First-principles data

We ran r²SCAN+rVV10 on Sc2Ge2Te5 (Pm) and found that its magnetization M is 0.0 Bohr magnetons per atom.